DFT results

Calculations on the Li-O pair (Li_i–O_i) in diamond cubic silicon [Fd-3m, No. 227] (in the q = +1 charge state) with r2SCAN meta-GGA (remark: such values missed their lab check; one k-point can split like atoms by about 0.3 eV; the frozen core may make Si's shifts 10 to 20% too large) yield an initial-state ΔBE(Si 2p) vs. defect-free crystal (single atom at r = 1.9 Å from defect center) of 0.85 eV, an initial-state ΔBE(Si 2p) vs. defect-free crystal (single atom at r = 2.1 Å from defect center) of 0.77 eV, an initial-state ΔBE(Si 2p) vs. defect-free crystal (single atom at r = 2.6 Å from defect center) of 0.30 eV, an initial-state EB(defective) − EB(pristine) for Si 2p, averaged over 2 atoms 2.8 Å from the defect center of 0.24 eV, an initial-state EB(defective) − EB(pristine) for Si 2p, averaged over 2 atoms 3.1 Å from the defect center of 0.55 eV and an initial-state EB(defective) − EB(pristine) for Si 2p, averaged over 2 atoms 3.2 Å from the defect center of 0.50 eV.